Calculated properties

Y$_{5}$AsS$_{4}$ (#71) by anisotropic Eliashberg theory in r²SCAN → r2SCAN superconducting critical temperature from the anisotropic Eliashberg equations with any spin–orbit coupling (SOC) correction applied 2.3 K
CuAl5 (Cmcm), spin-orbit: if heavy by anisotropic Eliashberg theory in r²SCAN → r2SCAN superconducting critical temperature from the anisotropic Eliashberg equations with any spin–orbit coupling (SOC) correction applied 0.2 K
Mg$_{6}$NiRh$_{5}$ (#71) by anisotropic Eliashberg theory in r²SCAN → r2SCAN superconducting critical temperature from the anisotropic Eliashberg equations with any spin–orbit coupling (SOC) correction applied 0.0 K
BaZnIn (#62), spin-orbit: if heavy by anisotropic Eliashberg theory in r²SCAN → r2SCAN superconducting critical temperature from the anisotropic Eliashberg equations with any spin–orbit coupling (SOC) correction applied 3.3 K